Simulation summary

With DFT-HSE06, we obtain for Pt7Sn (Fm-3m) a density of states within about 0.4 eV of the Fermi level of 0.762 states/eV per atom.

With HSE06+D3(BJ), we obtain for substitutional arsenic on the sulfur site (site 4 of 4) in MoW3S4Se2Te2 (P3m1) (sublattice concentration 1/16) (remark: doubtful: it includes the strain energy of another functional's geometry) a substitution energy of 1.7 eV.

Calculations on Mo2Sm2C3 (C2/m) with DFT-r2SCAN (remark: doubtful: it includes the strain energy of another functional's geometry) yield an energy of formation of -0.3 eV per atom.

With DFT-HSE06, we obtain for Zn2Zr3Sc2 (R3m) a computed band gap of 0.0 eV.

Calculations on Mg substituting for Ti in Ti2Pd2InGa (P-6m2) (1 in 12) with MS1 (remark: doubtful: it includes the strain energy of another functional's geometry) yield a substitution energy of 0.4 eV.

Calculations on a (010)-oriented surface of MoV (Pmmn) (slab thickness = 13.0 Å) with HISS yield a work function of 4.8 eV.

With DFT-PBEsol, we obtain for a (100)-oriented surface of NbHf4C5 (I4/m) (slab thickness = 10.8 Å) a computed band gap of 0.0 eV.

Calculations on PbF3 (Fm-3m) with r²SCAN+rVV10+SOC yield a computed band gap of 2.3 eV.

Calculations on neutral antisite arsenic on the gold sublattice in AuLaAs (P3m1) (27-site supercell) with DFT-r2SCAN yield a mean outward shift of the defect site's first shell of neighbours of 0.162 Å.

Calculations on NbS2 (R3m) with MACE-MPA-0 (machine-learned potential) (remark: doubtful: it includes the strain energy of another functional's geometry) yield an energy of formation of -1.0 eV per atom. Experimentally, NbS2 (phase not stated) has a formation enthalpy of -356 kJ/mol (298.15 K).

Calculations on the (0001) surface of La4Zn2In (R-3m) (8.4 Å film) with BEEF-vdW yield a density of states within about 0.2 eV of the Fermi level of 1.597 states/eV per atom.

With DFT-HSE06, we obtain for CoCuK2H6 (P-3m1) an energy of formation of -0.2 eV per atom.